DFT results

| compound | symmetry | system | theory | arithmetic mean of the Voigt and Reuss shear moduli [GPa] | E<sub>Hill</sub> [GPa] | elastic stiffness c11 [GPa] | elastic stiffness c12 [GPa] | elastic stiffness c13 [GPa] |
|---|---|---|---|---|---|---|---|---|
| PbBi<sub>2</sub>O<sub>6</sub> | #162 | lattice parameters set to CaBi<sub>2</sub>O<sub>6</sub> values | PBEsol | 38.69 | 104.5 | 220.0 | 137.0 | 88.80 |